Simulation summary

A (110) film of SrFeN2 (about 9 Å thick (on the ordered crystal's own axes), with As for the outermost N) was studied in DFT (PBEsol), where its mean distance to the nearest neighbour equals 1.995 Å, its height between the outermost atoms equals 9.597 Å and its distance from a replaced site to the nearest atom of the rest of the film equals 2.177 Å.

a (10-10)-oriented Ni6Cu3Sn2Sb surface (P-3m1) (10.8 Å thick film) was studied in r2SCAN meta-GGA, where its mean distance to the nearest neighbour equals 2.465 Å, its distance between the film's outermost nuclei equals 9.538 Å and its shortest distance between two atoms equals 2.362 Å.

a (11-20)-oriented MoGeO2 surface (R-3m) (8.4 Å thick film) was studied in r2SCAN meta-GGA, where its mean distance to the nearest neighbour equals 2.046 Å, its distance between the film's outermost nuclei equals 7.252 Å and its shortest distance between two atoms equals 1.959 Å.

a (0001)-oriented Ta5Mo2 surface (R-3m) (13.0 Å thick film) was studied in r2SCAN meta-GGA, where its mean distance to the nearest neighbour equals 2.682 Å, its distance between the film's outermost nuclei equals 11.64 Å and its shortest distance between two atoms equals 2.605 Å.

a (100)-oriented Fe2Ir surface (C2/m) (8.3 Å thick film) was studied in r2SCAN meta-GGA, where its mean distance to the nearest neighbour equals 2.487 Å, its distance between the film's outermost nuclei equals 7.244 Å and its shortest distance between two atoms equals 2.409 Å.

Within r2SCAN meta-GGA, a (110)-oriented MgY2Sc surface (P4mm) (9.9 Å thick film) is found to have a mean distance to the nearest neighbour of 3.137 Å, a distance between the film's outermost nuclei of 7.675 Å and a shortest distance between two atoms of 2.965 Å.

Within r2SCAN meta-GGA, a (10-10)-oriented W5Mo3 surface (R32) (6.1 Å thick film) is found to have a mean distance to the nearest neighbour of 2.584 Å, a distance between the film's outermost nuclei of 4.644 Å and a shortest distance between two atoms of 2.535 Å.

a (11-20)-oriented Ga3Al2N2As3 surface (R3m) (3.7 Å thick film) was studied in DFT (PBEsol), where its mean distance to the nearest neighbour equals 2.113 Å, its distance between the film's outermost nuclei equals 2.857 Å and its shortest distance between two atoms equals 1.807 Å.

A (110) surface slab of Cs2Ga2As2O (roughly 8 angstroms thick, using the ordered phase's crystallographic axes, outermost cesium atoms replaced by thallium) was studied in DFT (PBEsol), where its mean distance to the nearest neighbour equals 2.357 Å, its height between the outermost atoms equals 6.160 Å and its distance from a replaced site to the nearest atom of the rest of the film equals 2.894 Å.

The (110) surface of monoclinic V6C5 (C2/m) (4.2 Å film) was studied in r2SCAN meta-GGA, where its mean distance to the nearest neighbour equals 1.913 Å, its distance between the film's outermost nuclei equals 3.199 Å and its shortest distance between two atoms equals 1.868 Å.

a (100)-oriented strontium arsenide surface (Immm) (9.1 Å thick film) was studied in r2SCAN meta-GGA, where its mean distance to the nearest neighbour equals 2.969 Å, its distance between the film's outermost nuclei equals 6.957 Å and its shortest distance between two atoms equals 2.863 Å.

Within DFT (PBEsol), a (110) film of Ag3Al7 (about 12 Å thick ({551} on the underlying cubic axes), with Co for the outermost Al) is found to have a mean distance to the nearest neighbour of 2.592 Å, a height between the outermost atoms of 9.680 Å and a distance from a replaced site to the nearest atom of the rest of the film of 2.279 Å.

Within DFT (PBEsol), a (010)-oriented Ta2W2C3Si surface (C2/m) (6.1 Å thick film) is found to have a mean distance to the nearest neighbour of 2.093 Å, a distance between the film's outermost nuclei of 5.648 Å and a shortest distance between two atoms of 1.947 Å.

A (001) surface slab of HfSnO4 (roughly 10 angstroms thick, using the ordered phase's crystallographic axes, outermost oxygen atoms replaced by selenium) was studied in DFT (PBEsol), where its mean distance to the nearest neighbour equals 2.136 Å, its height between the outermost atoms equals 11.05 Å and its distance from a replaced site to the nearest atom of the rest of the film equals 2.610 Å.

Within DFT (PBEsol), a (010) surface slab of Ag2Cu2TeO6 (roughly 9 angstroms thick, using the ordered phase's crystallographic axes, outermost copper atoms replaced by cobalt) is found to have a mean distance to the nearest neighbour of 1.981 Å, a height between the outermost atoms of 7.068 Å and a distance from a replaced site to the nearest atom of the rest of the film of 1.892 Å.

Within DFT (PBEsol), a (101)-oriented Ti5CuAl4 surface (P4/mmm) (11.1 Å thick film) is found to have a mean distance to the nearest neighbour of 2.700 Å, a distance between the film's outermost nuclei of 10.23 Å and a shortest distance between two atoms of 2.586 Å.

Within HSE06 hybrid DFT, a (110)-oriented Ba2SrSeO6 surface (Fm-3m) (5.9 Å thick film) is found to have a mean distance to the nearest neighbour of 2.020 Å, a distance between the film's outermost nuclei of 4.783 Å and a shortest distance between two atoms of 1.718 Å.

Within HSE06+D3, a freestanding sheet of ZrPt2S2Se4 (Cm) (2 monolayers) is found to have a mean distance to the nearest neighbour of 2.468 Å, a height between the outermost atoms of 9.156 Å and a mean spacing of the layers of 5.947 Å.

a (100)-oriented YCoSi surface (P4/nmm) (5.9 Å thick film) was studied in r2SCAN meta-GGA, where its mean distance to the nearest neighbour equals 2.417 Å, its distance between the film's outermost nuclei equals 4.353 Å and its shortest distance between two atoms equals 2.236 Å.

A freestanding sheet of ZrSnS4 (P21/m) (2 monolayers) was studied in HSE06+D3, where its mean distance to the nearest neighbour equals 2.532 Å, its height between the outermost atoms equals 9.199 Å and its mean spacing of the layers equals 6.113 Å.

Within r2SCAN meta-GGA, a (100)-oriented Ti3Ge2 surface (P4/mbm) (13.5 Å thick film) is found to have a mean distance to the nearest neighbour of 2.587 Å, a distance between the film's outermost nuclei of 12.15 Å and a shortest distance between two atoms of 2.559 Å.

Within r2SCAN meta-GGA, a (11-20)-oriented BaAgZn2 surface (R-3m) (6.7 Å thick film) is found to have a mean distance to the nearest neighbour of 2.798 Å, a distance between the film's outermost nuclei of 5.006 Å and a shortest distance between two atoms of 2.602 Å.

Within r2SCAN meta-GGA, the (10-10) surface of Au7Cu2 (P-62m) (13.3 Å film) is found to have a mean distance to the nearest neighbour of 2.672 Å, a distance between the film's outermost nuclei of 11.53 Å and a shortest distance between two atoms of 2.595 Å.

The (100) surface of CaRh2GaGe (P4/nmm) (4.1 Å film) was studied in r2SCAN meta-GGA, where its mean distance to the nearest neighbour equals 2.506 Å, its distance between the film's outermost nuclei equals 2.624 Å and its shortest distance between two atoms equals 2.394 Å.